Relaxed structures from a DFT study of Ru on Si's site at the 30° Shockley partial in Si (Fd-3m)

They can include metastable forms and reference structures, such as a clean host or a free molecule. Learned potentials proposed many of the starting structures, and made any amorphous part.

The defect in the dipole's cell (RuSi575, charge -1, net moment 1 μB), relaxed in r2SCAN:
576
Lattice="20.5541 -18.8822 0.9265 19.5229 18.8822 -0.7957 0 0 15.3992" pbc="T T T"
Si 11.989 9.033 -0.321
Si 27.574 9.809 -0.251
Si 16.5 5.891 -0.151
Si 25.394 6.66 -0.152
Si 25.366 9.01 -0.175
Si 14.229 9.815 -0.212
Si 14.249 12.184 -0.202
Si 16.552 3.534 -0.08
Si 23.181 5.878 -0.111
Si 18.726 6.67 -0.119
Si 18.705 9.027 -0.142
Si 20.929 9.807 -0.133
Si 20.935 12.165 -0.113
Si 23.156 12.948 -0.134
Si 16.492 12.96 -0.131
Si 16.544 15.322 -0.067
Si 23.188 15.305 -0.074
Si 21.03 2.741 -0.032
Si 23.242 3.526 -0.046
Si 18.789 16.109 -0.034
Si 12.377 -0.412 0.142
Si 18.922 -0.396 0.091
Si 25.741 -0.378 0.105
Si 14.549 0.389 0.073
Si 21.129 0.387 0.081
Si 27.997 0.423 0.099
Si 12.421 -2.78 0.266
Si 25.787 -2.73 0.276
Si 28.088 -6.656 0.406
Si 10.287 -6.038 0.436
Si 10.282 -3.729 0.435
Si 30.316 -5.828 0.504
Si 30.328 -3.44 0.45
Si 8.05 -6.739 0.559
Si 5.873 -2.776 0.668
Si 32.602 -2.727 0.708
Si 5.944 -0.394 0.841
Si 32.706 -0.355 0.906
Si 3.779 0.409 0.928
Si 39.518 -0.404 1.056
Si 37.319 0.402 1.097
Si 4.06 2.763 1.154
Si 6.33 3.529 1.238
Si 6.375 5.894 1.315
Si 33.094 3.584 1.426
Si 33.128 5.924 1.471
Si 8.624 6.649 1.516
Si 28.72 6.683 1.628
Si 28.696 9.027 1.641
Si 10.871 9.846 1.576
Si 9.181 -0.625 1.714
Si 10.949 2.694 1.679
Si 13.135 5.881 1.679
Si 15.353 9.035 1.728
Si 31.037 2.478 1.811
Si 13.173 3.517 1.763
Si 26.581 3.522 1.826
Si 19.846 5.881 1.816
Si 26.519 5.876 1.758
Si 15.366 6.672 1.757
Si 22.065 6.662 1.811
Si 22.039 9.015 1.789
Si 17.586 9.814 1.778
Si 24.256 9.795 1.756
Si 24.253 12.144 1.773
Si 17.599 12.175 1.797
Si 19.831 12.956 1.819
Si 17.684 2.745 1.868
Si 24.373 2.741 1.878
Si 19.903 3.526 1.879
Si 19.877 15.314 1.884
Si 22.106 16.106 1.873
Si 15.599 -0.4 2.045
Si 22.29 -0.397 1.994
Si 11.242 0.367 2.037
Si 17.806 0.392 2.011
Si 24.501 0.387 1.971
Si 17.963 -16.109 2.079
Si 20.189 -15.316 2.065
Si 20.241 -12.956 2.144
Si 20.185 -3.532 2.118
Si 15.726 -2.754 2.13
Si 22.404 -2.75 2.128
Si 29.19 -0.2 2.137
Si 15.816 -12.165 2.197
Si 22.472 -12.171 2.162
Si 15.82 -9.815 2.226
Si 22.494 -9.808 2.195
Si 18.036 -9.025 2.189
Si 24.728 -9.023 2.244
Si 18.017 -6.672 2.179
Si 24.729 -6.654 2.227
Si 13.57 -5.909 2.242
Si 20.235 -5.887 2.171
Si 13.527 -3.555 2.192
Si 26.961 -3.47 2.232
Si 11.388 -9.072 2.349
Si 26.964 -5.849 2.305
Si 9.167 -2.886 2.326
Si 29.203 -2.605 2.324
Si 29.198 -9.85 2.402
Si 11.375 -6.733 2.37
Si 31.437 -6.653 2.46
Si 6.943 -5.963 2.5
Si 6.959 -3.623 2.542
Si 33.679 -5.882 2.629
Si 33.709 -3.509 2.669
Ru 31.425 0.323 2.677
Si 7.249 0.364 2.69
Si 35.969 -2.754 2.775
Si 2.705 -0.407 2.846
Si 0.513 0.401 2.888
Si 36.103 -0.385 2.959
Si 33.943 0.543 2.96
Si 7.475 2.705 3.146
Si 34.226 2.848 3.307
Si 32.021 6.703 3.415
Si 9.747 3.433 3.535
Si 29.842 3.616 3.539
Si 9.752 5.825 3.476
Si 29.804 5.945 3.546
Si 11.989 9.034 3.528
Si 11.987 6.652 3.576
Si 14.225 9.828 3.636
Si 27.588 9.797 3.588
Si 14.238 12.202 3.644
Si 14.32 2.737 3.73
Si 16.496 5.886 3.699
Si 23.189 5.878 3.734
Si 18.723 6.667 3.73
Si 25.402 6.665 3.685
Si 18.705 9.025 3.705
Si 25.372 9.015 3.67
Si 20.931 9.807 3.715
Si 20.942 12.165 3.733
Si 23.166 12.948 3.712
Si 16.481 12.972 3.716
Si 21.036 2.742 3.813
Si 27.675 2.75 3.767
Si 16.546 3.527 3.771
Si 23.246 3.524 3.794
Si 16.523 15.336 3.777
Si 23.211 15.307 3.769
Si 18.768 16.114 3.814
Si 18.962 -0.395 3.927
Si 25.543 -0.393 3.944
Si 21.168 0.388 3.913
Si 27.726 0.382 3.888
Si 21.271 -16.114 3.983
Si 16.907 -15.278 4.031
Si 23.514 -15.321 4.012
Si 19.06 -2.749 4.032
Si 12.227 -0.43 4.046
Si 14.44 0.386 3.951
Si 23.574 -12.961 4.09
Si 16.927 -12.933 4.104
Si 19.143 -12.155 4.078
Si 19.151 -9.803 4.111
Si 21.374 -9.024 4.116
Si 21.356 -6.67 4.104
Si 16.902 -5.892 4.105
Si 23.581 -5.891 4.134
Si 16.851 -3.539 4.054
Si 23.538 -3.536 4.073
Si 12.415 -2.776 4.122
Si 25.757 -2.739 4.114
Si 25.816 -12.186 4.157
Si 12.506 -9.846 4.243
Si 25.843 -9.817 4.182
Si 14.71 -9.035 4.161
Si 14.692 -6.684 4.155
Si 28.082 -9.035 4.298
Si 28.091 -6.654 4.255
Si 10.244 -5.919 4.291
Si 10.224 -3.558 4.297
Si 30.332 -3.447 4.289
Si 8.048 -6.737 4.406
Si 30.325 -5.833 4.355
Si 5.916 -2.796 4.508
Si 32.599 -2.699 4.595
Si 6.126 -0.433 4.628
Si 3.917 0.391 4.73
Si 39.43 -0.395 4.905
Si 32.824 -0.336 4.859
Si 37.213 0.409 4.935
Si 30.718 0.654 4.971
Si 4.081 2.755 4.992
Si 6.344 3.52 5.071
Si 6.384 5.889 5.156
Si 33.107 3.627 5.257
Si 33.124 5.959 5.326
Si 8.629 6.648 5.361
Si 10.873 9.846 5.427
Si 10.924 2.68 5.544
Si 30.897 2.899 5.481
Si 13.127 5.87 5.532
Si 28.71 6.692 5.505
Si 28.693 9.033 5.505
Si 13.161 3.502 5.617
Si 26.505 5.894 5.614
Si 15.361 6.665 5.605
Si 15.352 9.031 5.57
Si 22.04 9.014 5.636
Si 17.586 9.812 5.622
Si 24.257 9.792 5.604
Si 24.25 12.141 5.625
Si 17.602 12.174 5.636
Si 17.689 2.745 5.714
Si 24.351 2.745 5.735
Si 19.906 3.527 5.725
Si 26.549 3.544 5.669
Si 19.849 5.881 5.662
Si 22.067 6.661 5.655
Si 19.835 12.956 5.661
Si 19.883 15.315 5.718
Si 22.114 16.107 5.709
Si 17.832 0.392 5.832
Si 17.946 -16.113 5.938
Si 20.176 -15.32 5.924
Si 15.634 -0.4 5.85
Si 22.251 -0.399 5.873
Si 28.855 -0.387 5.851
Si 24.446 0.391 5.86
Si 20.23 -12.961 5.995
Si 15.817 -12.152 6.045
Si 22.461 -12.175 6.015
Si 22.483 -9.816 6.045
Si 18.037 -9.023 6.041
Si 18.014 -6.67 6.034
Si 20.232 -5.888 6.023
Si 13.534 -3.558 6.04
Si 20.18 -3.534 5.97
Si 15.732 -2.754 5.972
Si 22.397 -2.752 5.979
Si 11.092 0.347 5.988
Si 15.82 -9.805 6.078
Si 24.716 -9.037 6.095
Si 24.708 -6.675 6.075
Si 13.575 -5.911 6.084
Si 26.907 -3.523 6.076
Si 29.2 -9.85 6.249
Si 11.387 -9.074 6.172
Si 11.378 -6.737 6.171
Si 26.939 -5.887 6.153
Si 29.136 -2.712 6.156
Si 31.439 -6.653 6.314
Si 9.144 -2.877 6.303
Si 6.938 -5.967 6.353
Si 6.944 -3.629 6.419
Si 33.679 -5.874 6.487
Si 33.713 -3.496 6.548
Si 35.976 -2.747 6.641
Si 2.751 -0.403 6.629
Si 7.092 0.391 6.64
Si 0.549 0.401 6.676
Si 36.09 -0.377 6.86
Si 33.865 0.456 6.919
Si 9.142 -0.624 6.956
Si 7.448 2.722 7.014
Si 34.144 2.8 7.155
Si 9.745 5.831 7.328
Si 32.021 6.725 7.278
Si 9.732 3.442 7.39
Si 29.814 5.937 7.426
Si 11.984 6.651 7.427
Si 11.991 9.031 7.376
Si 27.574 9.809 7.439
Si 29.826 3.592 7.454
Si 16.503 5.889 7.545
Si 25.389 6.668 7.542
Si 25.365 9.016 7.524
Si 14.229 9.819 7.48
Si 14.251 12.19 7.486
Si 14.335 2.737 7.577
Si 27.648 2.773 7.603
Si 16.556 3.532 7.619
Si 23.178 5.881 7.588
Si 18.729 6.668 7.578
Si 18.707 9.026 7.553
Si 20.933 9.806 7.564
Si 20.937 12.163 7.581
Si 23.158 12.946 7.562
Si 16.495 12.962 7.561
Si 16.55 15.322 7.621
Si 23.19 15.303 7.62
Si 27.77 0.423 7.747
Si 21.024 2.742 7.668
Si 23.233 3.529 7.65
Si 18.794 16.11 7.658
Si 21.285 -16.116 7.824
Si 12.381 -0.412 7.842
Si 18.918 -0.396 7.792
Si 25.583 -0.396 7.791
Si 14.555 0.389 7.773
Si 21.123 0.388 7.781
Si 16.853 -15.314 7.883
Si 23.526 -15.326 7.851
Si 23.578 -12.965 7.933
Si 19.126 -12.173 7.929
Si 16.843 -3.535 7.907
Si 23.529 -3.537 7.925
Si 19.052 -2.749 7.885
Si 16.902 -12.957 7.955
Si 25.821 -12.194 8.002
Si 19.143 -9.816 7.961
Si 25.843 -9.825 8.03
Si 14.706 -9.03 8.015
Si 21.367 -9.032 7.968
Si 14.682 -6.681 8.009
Si 21.352 -6.675 7.955
Si 16.893 -5.889 7.958
Si 23.577 -5.894 7.985
Si 12.423 -2.781 7.966
Si 25.752 -2.747 7.968
Si 12.491 -9.814 8.099
Si 28.081 -9.042 8.149
Si 28.083 -6.661 8.106
Si 10.289 -6.039 8.135
Si 10.284 -3.73 8.134
Si 30.319 -5.838 8.205
Si 30.319 -3.449 8.15
Si 8.05 -6.739 8.254
Si 5.876 -2.781 8.364
Si 32.589 -2.704 8.484
Si 5.946 -0.397 8.531
Si 3.78 0.408 8.612
Si 39.528 -0.402 8.725
Si 37.331 0.404 8.754
Si 32.784 -0.352 8.889
Si 4.063 2.762 8.85
Si 6.331 3.528 8.936
Si 6.375 5.894 9.014
Si 33.108 3.614 9.133
Si 33.128 5.952 9.18
Si 8.625 6.647 9.216
Si 28.695 6.73 9.349
Si 10.875 9.84 9.275
Si 9.179 -0.626 9.412
Si 10.95 2.693 9.378
Si 30.901 2.885 9.395
Si 13.136 5.88 9.378
Si 15.357 9.03 9.418
Si 28.685 9.062 9.353
Si 13.175 3.516 9.462
Si 26.548 3.546 9.533
Si 19.847 5.883 9.517
Si 26.503 5.899 9.465
Si 15.368 6.668 9.451
Si 22.067 6.662 9.514
Si 22.04 9.016 9.49
Si 17.59 9.811 9.472
Si 24.257 9.797 9.458
Si 24.253 12.146 9.473
Si 17.605 12.171 9.489
Si 19.836 12.954 9.514
Si 17.686 2.746 9.57
Si 24.35 2.747 9.584
Si 19.905 3.527 9.583
Si 19.886 15.311 9.576
Si 22.112 16.105 9.568
Si 15.604 -0.398 9.748
Si 22.261 -0.399 9.711
Si 28.814 -0.375 9.71
Si 11.241 0.366 9.736
Si 17.811 0.393 9.717
Si 24.458 0.392 9.697
Si 17.957 -16.114 9.775
Si 20.185 -15.319 9.762
Si 20.236 -12.962 9.841
Si 20.179 -3.534 9.82
Si 15.728 -2.752 9.832
Si 22.396 -2.752 9.832
Si 15.818 -12.156 9.899
Si 22.466 -12.178 9.861
Si 15.82 -9.807 9.928
Si 22.485 -9.818 9.894
Si 18.036 -9.025 9.89
Si 24.717 -9.04 9.943
Si 18.015 -6.672 9.88
Si 24.707 -6.677 9.926
Si 13.571 -5.904 9.944
Si 20.232 -5.889 9.873
Si 13.529 -3.551 9.893
Si 26.9 -3.526 9.932
Si 26.938 -5.889 10.005
Si 9.167 -2.887 10.025
Si 29.124 -2.705 10.013
Si 30.883 0.615 9.962
Si 29.199 -9.852 10.101
Si 11.387 -9.064 10.056
Si 11.375 -6.726 10.074
Si 31.447 -6.66 10.159
Si 6.946 -5.97 10.203
Si 6.96 -3.627 10.242
Si 33.697 -5.902 10.331
Si 33.742 -3.537 10.385
Si 7.244 0.363 10.387
Si 36.01 -2.77 10.481
Si 2.717 -0.407 10.531
Si 0.53 0.402 10.566
Si 36.286 -0.413 10.678
Si 34.123 0.393 10.722
Si 7.475 2.703 10.845
Si 34.199 2.766 10.997
Si 32.029 6.713 11.132
Si 9.746 3.431 11.234
Si 9.751 5.824 11.175
Si 11.991 9.03 11.228
Si 29.807 3.706 11.306
Si 29.792 6.014 11.275
Si 11.987 6.649 11.276
Si 14.233 9.807 11.331
Si 27.588 9.797 11.314
Si 14.255 12.172 11.338
Si 14.32 2.737 11.431
Si 16.495 5.887 11.398
Si 23.189 5.881 11.442
Si 18.723 6.668 11.431
Si 25.401 6.672 11.4
Si 18.705 9.026 11.405
Si 25.37 9.021 11.377
Si 20.931 9.808 11.415
Si 20.941 12.166 11.433
Si 23.166 12.949 11.413
Si 16.495 12.952 11.416
Si 21.037 2.744 11.522
Si 27.663 2.769 11.457
Si 16.546 3.528 11.472
Si 23.248 3.526 11.511
Si 16.552 15.312 11.479
Si 23.21 15.308 11.47
Si 18.791 16.106 11.513
Si 18.965 -0.392 11.64
Si 21.172 0.391 11.638
Si 27.716 0.403 11.623
Si 21.276 -16.114 11.677
Si 16.882 -15.313 11.728
Si 23.517 -15.321 11.708
Si 19.061 -2.747 11.737
Si 12.225 -0.429 11.747
Si 25.54 -0.394 11.659
Si 14.439 0.387 11.652
Si 16.916 -12.956 11.803
Si 23.575 -12.962 11.788
Si 19.135 -12.17 11.777
Si 19.145 -9.813 11.811
Si 21.369 -9.031 11.817
Si 21.352 -6.674 11.806
Si 16.904 -5.89 11.807
Si 23.577 -5.895 11.837
Si 16.852 -3.537 11.757
Si 23.53 -3.538 11.778
Si 12.414 -2.775 11.823
Si 25.75 -2.744 11.824
Si 25.817 -12.187 11.856
Si 12.509 -9.837 11.949
Si 25.843 -9.819 11.882
Si 14.713 -9.029 11.864
Si 14.694 -6.68 11.857
Si 28.083 -9.038 11.999
Si 28.092 -6.657 11.955
Si 10.243 -5.916 11.995
Si 30.33 -5.837 12.047
Si 10.222 -3.555 11.998
Si 30.344 -3.449 11.991
Si 8.047 -6.736 12.119
Si 5.915 -2.797 12.208
Si 32.638 -2.739 12.306
Si 6.12 -0.433 12.329
Si 3.91 0.39 12.432
Si 30.959 0.601 12.424
Si 33.027 -0.408 12.625
Si 39.513 -0.407 12.61
Si 37.334 0.401 12.648
Si 4.08 2.754 12.691
Si 6.343 3.519 12.77
Si 6.383 5.888 12.856
Si 33.14 3.598 12.959
Si 33.143 5.938 13.027
Si 30.945 2.839 13.138
Si 8.629 6.647 13.061
Si 10.873 9.846 13.126
Si 10.922 2.68 13.244
Si 13.126 5.87 13.233
Si 28.701 9.019 13.232
Si 13.159 3.502 13.317
Si 26.515 5.889 13.322
Si 15.361 6.664 13.307
Si 28.728 6.669 13.266
Si 15.353 9.028 13.275
Si 22.037 9.016 13.339
Si 17.587 9.809 13.326
Si 24.254 9.794 13.31
Si 24.247 12.143 13.329
Si 17.604 12.17 13.344
Si 17.688 2.747 13.416
Si 24.374 2.742 13.446
Si 19.905 3.529 13.43
Si 26.575 3.54 13.394
Si 19.847 5.883 13.364
Si 22.065 6.663 13.361
Si 19.836 12.954 13.365
Si 19.887 15.312 13.426
Si 22.116 16.107 13.414
Si 29.028 -0.341 13.475
Si 17.826 0.394 13.537
Si 17.962 -16.113 13.633
Si 20.186 -15.315 13.618
Si 15.631 -0.4 13.552
Si 22.289 -0.394 13.592
Si 24.501 0.391 13.602
Si 20.237 -12.957 13.694
Si 15.826 -12.156 13.745
Si 22.466 -12.171 13.714
Si 22.489 -9.811 13.745
Si 18.04 -9.023 13.742
Si 18.018 -6.67 13.735
Si 20.236 -5.886 13.726
Si 13.533 -3.558 13.741
Si 20.185 -3.53 13.674
Si 15.73 -2.754 13.673
Si 22.405 -2.749 13.688
Si 11.088 0.348 13.687
Si 15.824 -9.807 13.778
Si 24.722 -9.029 13.795
Si 24.719 -6.665 13.775
Si 13.574 -5.911 13.786
Si 26.929 -3.504 13.778
Si 29.165 -2.685 13.848
Si 11.388 -9.073 13.879
Si 11.377 -6.736 13.873
Si 26.952 -5.873 13.851
Si 29.2 -9.851 13.95
Si 31.442 -6.653 14.014
Si 9.141 -2.875 14.004
Si 6.935 -5.963 14.06
Si 6.94 -3.625 14.123
Si 33.697 -5.917 14.179
Si 33.746 -3.561 14.229
Si 36.002 -2.772 14.332
Si 2.759 -0.404 14.347
Si 7.086 0.392 14.343
Si 0.562 0.399 14.405
Si 36.225 -0.411 14.551
Si 34.051 0.416 14.594
Si 9.137 -0.622 14.657
Si 7.445 2.722 14.715
Si 34.183 2.777 14.864
Si 9.744 5.83 15.029
Si 32.031 6.706 14.975
Si 9.73 3.442 15.09
Si 29.872 5.802 15.146
Si 11.982 6.652 15.127
Si 29.965 3.403 15.246
Si 14.332 2.737 15.277
Si 27.72 2.751 15.304
Si 21.287 -16.114 15.525
Si 16.872 -15.312 15.579
Si 23.527 -15.324 15.551
Si 23.58 -12.963 15.633
Si 19.135 -12.168 15.629
Si 16.843 -3.536 15.607
Si 23.555 -3.522 15.627
Si 19.052 -2.749 15.585
Si 16.915 -12.956 15.655
Si 25.822 -12.192 15.702
Si 19.15 -9.811 15.662
Si 25.845 -9.822 15.729
Si 14.706 -9.037 15.714
Si 21.374 -9.024 15.667
Si 14.682 -6.686 15.708
Si 21.364 -6.666 15.656
Si 16.893 -5.891 15.657
Si 23.592 -5.881 15.686
Si 12.493 -9.829 15.795
Si 28.081 -9.037 15.848
